Computed values

Q: What does DFT (r2SCAN) give for ZrMg₃ (space group No. 129)?
A: The plasma energy ħω_p is 4.80 eV, the v_F,rms is 6.01 ×10⁵ m/s, the λ × ρ_0 is 15.3 ×10⁻¹⁶ Ω m², the minimum plasma frequency is 3.55 eV, the largest intraband plasma frequency is 5.31 eV and the ρ_0λ along the best axis is 13.0 ×10⁻¹⁶ Ω m².

Task: estimate the DFT (r2SCAN) result for AlPd₅ (space group No. 189).
Answer: plasma energy ħω_p 4.55 eV, v_F,rms 4.03 ×10⁵ m/s, λ × ρ_0 11.7 ×10⁻¹⁶ Ω m², minimum plasma frequency 4.34 eV, largest intraband plasma frequency 4.65 eV and ρ_0λ along the best axis 10.5 ×10⁻¹⁶ Ω m²

Q: What does DFT (r2SCAN) give for SnCu₂SiAs₄ (space group No. 82)?
A: The plasma energy ħω_p is 3.74 eV, the v_F,rms is 4.74 ×10⁵ m/s, the λ × ρ_0 is 19.1 ×10⁻¹⁶ Ω m², the minimum plasma frequency is 3.65 eV, the largest intraband plasma frequency is 3.91 eV and the ρ_0λ along the best axis is 18.3 ×10⁻¹⁶ Ω m².

Task: estimate the DFT (r2SCAN) result for Cr₂VSi₆ (space group No. 21).
Answer: plasma energy ħω_p 1.81 eV, v_F,rms 2.54 ×10⁵ m/s, λ × ρ_0 43.9 ×10⁻¹⁶ Ω m², minimum plasma frequency 1.31 eV, largest intraband plasma frequency 2.46 eV and ρ_0λ along the best axis 28.8 ×10⁻¹⁶ Ω m²

Task: estimate the DFT (r2SCAN) result for In₁₆Pt₇Tb₂ (space group No. 65).
Answer: plasma energy ħω_p 3.91 eV, v_F,rms 5.71 ×10⁵ m/s, λ × ρ_0 20.2 ×10⁻¹⁶ Ω m², minimum plasma frequency 2.55 eV, largest intraband plasma frequency 5.53 eV and ρ_0λ along the best axis 10.9 ×10⁻¹⁶ Ω m²

Q: What does DFT (r2SCAN) give for CuHfLa (space group No. 129)?
A: The plasma energy ħω_p is 4.61 eV, the v_F,rms is 4.62 ×10⁵ m/s, the λ × ρ_0 is 11.4 ×10⁻¹⁶ Ω m², the minimum plasma frequency is 2.31 eV, the largest intraband plasma frequency is 5.41 eV and the ρ_0λ along the best axis is 8.50 ×10⁻¹⁶ Ω m².

Task: estimate the DFT (r2SCAN) result for Zn₁₁PtSc (space group No. 12).
Answer: plasma energy ħω_p 5.15 eV, v_F,rms 6.70 ×10⁵ m/s, λ × ρ_0 13.3 ×10⁻¹⁶ Ω m², minimum plasma frequency 4.82 eV, largest intraband plasma frequency 5.55 eV and ρ_0λ along the best axis 11.8 ×10⁻¹⁶ Ω m²

Q: What does DFT (r2SCAN) give for Zn₃PtBa₂ (space group No. 69)?
A: The plasma energy ħω_p is 3.85 eV, the v_F,rms is 5.20 ×10⁵ m/s, the λ × ρ_0 is 18.8 ×10⁻¹⁶ Ω m², the minimum plasma frequency is 3.27 eV, the largest intraband plasma frequency is 4.11 eV and the ρ_0λ along the best axis is 17.2 ×10⁻¹⁶ Ω m².

Task: estimate the DFT (r2SCAN) result for V₂Hf₂C₃ (space group No. 12).
Answer: plasma energy ħω_p 3.32 eV, v_F,rms 3.74 ×10⁵ m/s, λ × ρ_0 18.5 ×10⁻¹⁶ Ω m², minimum plasma frequency 2.56 eV, largest intraband plasma frequency 3.64 eV and ρ_0λ along the best axis 14.5 ×10⁻¹⁶ Ω m²

Task: estimate the DFT (r2SCAN) result for Sc2Pd2Au (space group P4/mbm).
Answer: plasma energy ħω_p 3.99 eV, v_F,rms 3.91 ×10⁵ m/s, λ × ρ_0 14.2 ×10⁻¹⁶ Ω m², minimum plasma frequency 3.94 eV, largest intraband plasma frequency 4.09 eV and ρ_0λ along the best axis 13.9 ×10⁻¹⁶ Ω m²

Task: estimate the DFT (r2SCAN) result for Ga₂Au₃Ca (space group No. 194).
Answer: plasma energy ħω_p 6.30 eV, v_F,rms 10.2 ×10⁵ m/s, λ × ρ_0 13.0 ×10⁻¹⁶ Ω m², minimum plasma frequency 5.37 eV, largest intraband plasma frequency 6.72 eV and ρ_0λ along the best axis 11.7 ×10⁻¹⁶ Ω m²

Q: What does DFT (r2SCAN) give for Cu₂TlTe₂ (space group No. 139)?
A: The plasma energy ħω_p is 3.36 eV, the v_F,rms is 5.75 ×10⁵ m/s, the λ × ρ_0 is 25.5 ×10⁻¹⁶ Ω m², the minimum plasma frequency is 1.74 eV, the largest intraband plasma frequency is 3.93 eV and the ρ_0λ along the best axis is 18.6 ×10⁻¹⁶ Ω m².

Q: What does DFT (r2SCAN) give for Au6Zn5Ga (space group Cmmm)?
A: The plasma energy ħω_p is 8.37 eV, the v_F,rms is 13.8 ×10⁵ m/s, the λ × ρ_0 is 9.94 ×10⁻¹⁶ Ω m², the minimum plasma frequency is 8.22 eV, the largest intraband plasma frequency is 8.64 eV and the ρ_0λ along the best axis is 9.28 ×10⁻¹⁶ Ω m².

Q: What does DFT (r2SCAN) give for InZn₅La₂ (space group No. 63)?
A: The plasma energy ħω_p is 2.60 eV, the v_F,rms is 3.47 ×10⁵ m/s, the λ × ρ_0 is 27.4 ×10⁻¹⁶ Ω m², the minimum plasma frequency is 2.24 eV, the largest intraband plasma frequency is 2.92 eV and the ρ_0λ along the best axis is 22.9 ×10⁻¹⁶ Ω m².

Task: estimate the DFT (r2SCAN) result for Y6Ir5Zn (space group Immm).
Answer: plasma energy ħω_p 3.93 eV, v_F,rms 5.20 ×10⁵ m/s, λ × ρ_0 17.5 ×10⁻¹⁶ Ω m², minimum plasma frequency 3.80 eV, largest intraband plasma frequency 4.12 eV and ρ_0λ along the best axis 16.7 ×10⁻¹⁶ Ω m²

Q: What does r²SCAN+rVV10 give for BiPd₂Ba₂ (space group No. 15)?
A: The plasma energy ħω_p is 1.97 eV, the v_F,rms is 2.64 ×10⁵ m/s, the λ × ρ_0 is 37.3 ×10⁻¹⁶ Ω m², the minimum plasma frequency is 1.31 eV, the largest intraband plasma frequency is 2.45 eV and the ρ_0λ along the best axis is 27.1 ×10⁻¹⁶ Ω m².